Calculations on cubic GaAs(100) grown on tetragonal Cu2ZnGeSe4(001) with r²SCAN+rVV10 yield a work of separation of 1.33 J/m2, a minimum interfacial distance of 2.32 Å and an interfacial dipole shift of 0.44 eV.
Calculations on Fm-3m Cu(110) on R3m KNO3(11-20) with r²SCAN+rVV10 (remark: this method failed a lab check: work of separation) yield a work of separation of 0.44 J/m2.
Calculations on Au(001) on TiN(110) (rock salt structure) with r²SCAN+rVV10 yield a work of separation of 2.36 J/m2, a W_adh (upper limit 2 × metal surface energy) of 2.36 J/m2, a contact angle of 46 deg and a metal–substrate distance of 2.33 Å.
Calculations on tetragonal Ba2Nb5O9(001) grown on rhombohedral KNdTe2(10-14) with r²SCAN+rVV10 (remark: this method failed a lab check: work of separation) yield a work of separation of 0.79 J/m2.